DFT results

PdIrRe6 in P-6m2 | SevenNet-l3i5 (machine-learned potential) | mean atomic volume 15 A^3/atom
Ru3Ag in Immm | PBE | mean atomic volume 15 A^3/atom